| Crystal | Symmetry | System | Theory | Result |
|---|---|---|---|---|
| Ag$_{3}$Zn | P6$_{3}$/mmc | - | r²SCAN | a-axis length 5.710 Å; unit-cell parameter c 4.669 Å |
| gallium monoselenide | - | sheet | GGA-PBEsol | a-axis length 3.760 Å; cell length b 22.16 Å; ⟨d$_{NN}$⟩ 2.449 Å; height difference Δz between the highest and lowest atoms 5.300 Å; Ga–neighbour distance averaged over the 4 closest atoms 2.465 Å |
| hexagonal tungsten monocarbide | - | chlorine on the carbon site, 1 in every 18 substituted | GGA-PBEsol | a-axis length 2.921 Å; unit-cell parameter c 2.848 Å; average bond length at the dopant site (6 nearest neighbors) 2.307 Å; change in cell volume per atom 1.978 % |
| NbTiCN | R3m | zirconium on the titanium site, 1 in every 7 substituted | GGA-PBEsol | a-axis length 3.079 Å; unit-cell parameter c 15.21 Å; average bond length at the dopant site (6 nearest neighbors) 2.220 Å; change in cell volume per atom 1.956 % |